When tetragonal TaNbMo (I4/mmm, #139) is calculated with vdW-DF2 (remark: doubtful: it includes the strain energy of another functional's geometry), the mixing energy relative to TaMo2 and TaNb2 in the P4/mmm structure is 10.15 meV atom⁻¹.